Computed values

1. gaseous PH2(SH), name: (sulfanyl)phosphine: B2GP-PLYP-D3(BJ)//ωB97X-D3(BJ) (remark: not checked against measurements) vertical ionization potential 9.83 eV, ionization energy (adiabatic) 8.96 eV, adiabatic electron affinity 0.04 eV, first VDE of the corresponding monoanion 1.42 eV
2. gaseous AlH2(SMe), name: dihydrido(methanethiolato)aluminium: CCSD(T)//ωB97X-D3(BJ) (remark: not checked against measurements) vertical ionization potential 9.51 eV, ionization energy (adiabatic) 9.08 eV, adiabatic electron affinity 0.41 eV, first VDE of the corresponding monoanion 1.20 eV
3. gaseous AlMe(OtBu), name: (tert-butoxo)(methyl)aluminium: B2GP-PLYP-D3(BJ)//ωB97X-D3(BJ) (remark: not checked against measurements) vertical ionization potential 6.99 eV, ionization energy (adiabatic) 6.12 eV, EA_v 0.67 eV, adiabatic electron affinity 0.97 eV, first VDE of the corresponding monoanion 1.22 eV
4. gaseous YCl2(NHMe), name: dichloro(methylamido)yttrium: ωB97M-V//ωB97X-D3(BJ) (remark: not checked against measurements) vertical ionization potential 9.07 eV, ionization energy (adiabatic) 8.33 eV, EA_v 0.73 eV, adiabatic electron affinity 0.91 eV, first VDE of the corresponding monoanion 1.09 eV
5. gaseous NiCl2(OH2), name: aquadichloronickel: r2SCAN-D4//ωB97X-D3(BJ) (remark: not checked against measurements) vertical ionization potential 9.76 eV, ionization energy (adiabatic) 9.95 eV, EA_v 1.89 eV, AEA (anion consists of loosely bound fragments) 2.33 eV, vertical detachment energy (VDE) of the anion as a loosely bound fragment complex 3.23 eV
6. gaseous W(NH2)2, name: diamidotungsten: ωB97M-V//ωB97X-D3(BJ) (remark: not checked against measurements; a ground state's spin is unsure) vertical ionization potential 7.42 eV, ionization energy (adiabatic) 6.47 eV, EA_v 0.72 eV, adiabatic electron affinity 0.83 eV
7. gaseous SnH2(OH), name: dihydrido(hydroxo)tin: r2SCAN-D4//ωB97X-D3(BJ) (remark: not checked against measurements) vertical ionization potential 8.42 eV, ionization energy (adiabatic) 7.58 eV, EA_v 1.29 eV, adiabatic electron affinity 1.99 eV, first VDE of the corresponding monoanion 2.57 eV
8. gaseous Hf(NHMe)4, name: tetrakis(methylamido)hafnium: B2GP-PLYP-D3(BJ)//ωB97X-D3(BJ) (remark: not checked against measurements) vertical ionization potential 8.06 eV, ionization energy (adiabatic) 7.34 eV